Simulation summary

crystal; system; functional; remark; result
gas-phase reaction HfCp(OiPr)3 → HfCp(OiPr)2 + OiPr; -; ωB97M(2)//PBE0-D3(BJ); not checked against measurements; reaction enthalpy for bond cleavage at 298 K 479.4 kJ mol⁻¹
substitutional hydrogen on an oxygen site, H_O, in amorphous indium gallium zinc oxide (In:Ga:Zn = 4:1:1); Fermi level at Ec, μ referenced to ½E[O2] and ½E[H2]; HSE06 (relaxed in HSE06); "a learned potential made the glass; not checked against measurements"; formation energy standard deviation among defect sites, charge +1 0.35 eV
antipolar orthorhombic (Pbca) Hf0.5Zr0.5O2 with Sb on 6.25% of the cation sites and compensating vacancies on 1.56% of the O sites; stress-free, one quasi-random Hf15Zr15Sb2O63 cell; LDA; not checked against measurements; "smallest of the three pseudocubic lattice parameters 4.977 angstrom; intermediate pseudo-cubic cell parameter 5.040 angstrom; long-axis lattice parameter of the pseudocubic cell 5.213 angstrom"
the gas-phase dissociative electron attachment e⁻ + FeF → Fe + F⁻; -; PBE0-D3(BJ)//ωB97X-D3(BJ); "not checked against measurements; a ground state's spin is unsure"; 0 K thermochemical limit for the reaction 1.54 eV